Computed values

tetragonal Mg<sub>3</sub>AsN in P4/mbm | r2SCAN | bulk modulus divided by modulus of rigidity 1.20 | longitudinal sound velocity 7.41 km/s | transverse sound velocity 4.65 km/s | Debye-averaged speed of sound 5.12 km/s | Θ<sub>D</sub> 620 K | amorphous limit of the lattice thermal conductivity 1.5 W/mK